Calculated properties

silver zinc indium selenide AgZnInSe3 (No. 8), (010) surface, 6.2 Å thick film by HSE06 hybrid DFT → ionization potential 6.06 eV
wolframite-type GaNbO4, (001) surface, 7.4 Å thick film by HISS+SOC → ionization potential 8.47 eV
strontium calcium magnesium phosphide SrCaMgP2, slab model of the (110) surface, ca. 8 Å thick, in the ordered crystal's own setting, outermost Ca sites occupied by Ba by HISS → ionization potential 2.70 eV
CsAsH2 (No. 8), (010) surface, 14.8 Å thick film by WC → ionization potential 3.18 eV
HgBr2 (P-3m1), sheet, 3 layers by r2SCAN+rVV10 → ionization potential 7.28 eV
ScSeS (No. 12), (110) surface, 14.5 Å thick film by DFT-LDA → ionization potential 4.27 eV
indium rhodium fluoride InRhF6 (No. 12), two-dimensional crystal, 1 monolayer by optB88-vdW → ionization potential 7.56 eV
Sn3S4Se2, two-dimensional crystal by DFT (PBEsol) → ionization potential 6.16 eV
Sn3GeS4Se4, neutral S-on-Se antisite (site 3 of 4) in a sheet, 36-atom cell by rev-vdW-DF2 → ionization potential 6.20 eV
cesium strontium tin sulfide Cs2SrSn2S4 (No. 12), (100) surface, 7.9 Å thick film by HSE06 hybrid DFT → ionization potential 5.08 eV
scheelite-type CsTcO4 (I41/a), (100) surface, 9.0 Å film by HSE12s → ionization potential 8.65 eV
zirconium titanium tin sulfide ZrTiSnS6, two-dimensional crystal by r2SCAN meta-GGA → ionization potential 6.81 eV
NiPS (No. 14), (010) surface, 5.5 Å thick film by HSE12s → ionization potential 5.58 eV
CoC4N2H4Cl2, sheet by DFT (PBEsol) (remark: doubtful) → ionization potential 4.16 eV
Sr2CuGe2O7 (No. 113), (100) surface, 8.3 Å thick film by r2SCAN+D3(BJ) → ionization potential 4.45 eV
calcium iodide CaI2 (No. 166), two-dimensional crystal, 4L by HSEsol → ionization potential 7.34 eV
W2MoS4Te2 (No. 8), two-dimensional crystal, 2L by r2SCAN+D3(BJ) (remark: doubtful) → ionization potential 3.78 eV
Hg3Zn2SeTe4 (No. 44), (010) surface, 8.9 Å thick film by HISS → ionization potential 5.63 eV
zirconium titanium tin selenide ZrTi2Sn2Se10 (No. 12), two-dimensional crystal, 2L by HISS → ionization potential 6.38 eV
Ba2ThAg2Se5 (C2/m), (010) surface, 4.3 Å film by MS1 → ionization potential 4.92 eV
Ba2CaTeO6, (110) film, about 12 Å thick by r2SCAN meta-GGA → ionization potential 5.63 eV
Ca2CoTeO6 (No. 14), (010) surface, 8.4 Å thick film by HSE06 hybrid DFT → ionization potential 6.40 eV
ZrTi2Pt3Si3 (P3m1), (11-20) surface, 8.4 Å film by TM → ionization potential 4.08 eV
InGa2As2Sb (I-4m2), (100) surface, 4.2 Å film by HSE06 hybrid DFT → ionization potential 5.25 eV
CaPb2O2Cl2, neutral O vacancy in a sheet, 35-atom cell by DFT (PBEsol) → ionization potential 4.65 eV
KICl2 (No. 194), (11-20) surface, 5.0 Å thick film by DFT-LDA → ionization potential 5.90 eV
Cs2SnCl3Br (No. 107), (100) surface, 13.7 Å thick film by mBEEF → ionization potential 4.82 eV
In6Ga2TeSe7 (Cm), sheet, 2 layers by HSE12 (remark: doubtful) → ionization potential 6.03 eV
rubidium potassium cadmium oxide RbKCdO2 (No. 107), (110) surface, 8.5 Å thick film by r2SCAN meta-GGA → ionization potential 4.13 eV
HfTiS2Se2 (No. 6), two-dimensional crystal, 1 monolayer by rMS-RPBEl → ionization potential 5.53 eV
MgHg2SSe2 (No. 36), (110) surface, 12.6 Å thick film by DFT (PBEsol) → ionization potential 5.71 eV
HgZn2Se2Te (No. 156), (11-20) surface, 6.3 Å thick film by MS0 → ionization potential 5.56 eV